1. α-Ga, ε_[010] = -1%, uniaxial: PBE density of states within about 0.2 eV of the Fermi level 0.226 states/eV per atom, mean Fermi velocity 7.759 10⁵ m/s
2. intermetallic PbIn (space group R$\bar{3}$m): PBE density of states within about 0.2 eV of the Fermi level 0.467 states/eV per atom, mean Fermi velocity 11.44 10⁵ m/s